First-principles data

According to PBEsol, the band of the bend of OH bonded to Si (mixed with the Si-O stretch of OH bonded to Si; motion of the slab's own bonds; the highest in wavenumber of 3 such; 2 modes per cell) at the reacting site before the step O-H* + O-Si(nPr)Cl2* → (O)2Si(nPr)Cl* + HCl (earlier: Si(nPr)Cl3 binds at O-H and loses Cl as HCl) on amorphous SiO2 with 4.1 OH/nm² (1.5 nm² surface cell) (remark: not checked against measurements; one small patch, and a learned potential made the glass) has a per-cell infrared absorption intensity for light polarized normal to the surface of 66 km/mol.